formula & symmetry & system & functional & result & measured \\
\hline
CsHgZnBiTe & Cmm2, orthorhombic & temperature: 300 & Boltzmann equation in PET-MAD, on a structure that the potential relaxed and DFT didn't & phonon ⟨Γ/ω⟩ at 300 K (MLIP, BTE) 9.02 % & - \\
IrP$_{2}$ & Fdd2, orthorhombic & - & DFT (r2SCAN) & magnetic moment per atom 0.0 μ_B/atom & - \\
SrHgB$_{2}$O$_{5}$ & P-1, triclinic & - & DFT (r2SCAN) & bulk modulus B$_{0}$ 55 GPa & - \\
Ca$_{3}$IrO$_{6}$ & R-3, rhombohedral & - & DFT (r2SCAN) & average volume per atom 14 Å3/atom & - \\
BaSe$_{2}$ & C2/c, monoclinic & - & hybrid DFT (HSE06) & calculated minimum direct band gap 1.72 eV & - \\
Li$_{3}$O(NO$_{3}$) & P6$_{3}$/mmc, hexagonal & - & r²SCAN+rVV10 & bulk modulus B$_{0}$ 46 GPa & - \\
Ta$_{2}$NiBe$_{3}$ & R-3m, rhombohedral & - & DFT (r2SCAN) & average volume per atom 12 Å3/atom & - \\
Ti$_{2}$NiAl$_{4}$Si & Pmmm, orthorhombic & spin-orbit: if heavy & phonons alone in r²SCAN, at 300 K & resistivity due to phonon scattering at 300 K, calculated with the r2SCAN functional and any correction for spin-orbit interaction 17.75 μΩ·cm; r2SCAN electron mean free path at 300 K, including any spin-orbit correction 9.8 nm & - \\
La2W2O9 & I213 & - & DFT (r2SCAN) & E$_{form}$ -3.0 eV/atom & La2W2O9 (P-1): formation enthalpy -3707 kJ/mol \\
NaTlS & Pnma, orthorhombic & - & G0W0@r²SCAN (with r²SCAN's spin-orbit coupling added) & calculated G0W0+SOC direct band gap 1.50 eV; calculated energy of the minimum direct gap above E$_{g}$ in G₀W₀ with SO coupling 0.00 eV & - \\
MnNiAs & P4/nmm, tetragonal & (112) slab & DFT (r2SCAN) & work function 4.5 eV & - \\
Ag$_{2}$Sn$_{2}$Ge$_{3}$P$_{6}$ & I-42m, tetragonal & - & hybrid DFT (HSE06) & calculated minimum direct band gap 0.63 eV & - \\
WMoTe4 & Cm & - & hybrid DFT (HSE06) & calculated minimum direct band gap 1.42 eV & - \\
TaCoSb & F-43m, cubic & - & G0W0@r²SCAN & τ$_{e}$ at 2 eV (G₀W₀) 2.6 fs; G0W0 electron inelastic mean free path at 2 eV 1.6 nm; G0W0 electron inelastic mean free path at 5 eV 1.2 nm; hot-hole lifetime at 2 eV (G0W0) 11.8 fs; inelastic scattering length of holes at 2 eV in the G0W0 approximation 2.4 nm & - \\
ZnBe$_{4}$Te$_{4}$Se & R3m, rhombohedral & temperature: 300 & Boltzmann equation in r²SCAN & directionally averaged lattice contribution to the thermal conductivity at 300 K (DFT, r2SCAN) 28.2 W/(m K); r2SCAN BTE phonon thermal conductivity κ$_{ph}$ in the direction of poorest heat conduction at 300 K 18.43 W/(m K); lattice thermal conductivity anisotropy ratio κ$_{max}$/κ$_{min}$ at 300 K (BTE, r2SCAN) 1.79; ⟨Γ/ω⟩ (phonon BTE, r2SCAN, 300 K) 0.40 %; ratio of coherence conductivity κ$_{c}$ to total lattice thermal conductivity κ$_{L}$ at 300 K (BTE with the r2SCAN functional) 0.00 % & - \\
Cs$_{3}$TaTe$_{4}$ & Pnma, orthorhombic & - & r²SCAN+rVV10 & magnetic moment per atom 0.0 μ_B/atom & - \\